DFT results

Within r²SCAN+rVV10, a-Te42Ge36Se22 (remark: a learned potential made the glass) is found to have a Born effective charge averaged over Ge atoms of 2.23 e, a Born effective charge averaged over Se atoms of -1.84 e and a Born effective charge averaged over Te atoms of -0.95 e.
Within r²SCAN+rVV10, amorphous In37Sn36Zn27 oxide (remark: a learned potential made the glass) is found to have a Born effective charge averaged over In atoms of 3.31 e, a Born effective charge averaged over O atoms of -2.11 e, a Born effective charge averaged over Sn atoms of 4.02 e and a Born effective charge averaged over Zn atoms of 2.19 e.